First-principles data

HSE06+D3(BJ) run on monoclinic CoC4N2H8O4 (C2/m, no. 12), neutral hydrogen self-interstitial, simulation box of 38 atoms finished: calculated energy of the lowest unoccupied state relative to the highest occupied state = 0.526 eV, cell spin magnetic moment = 5 Bohr magnetons, highest spin moment of any atom = 2.686 Bohr magnetons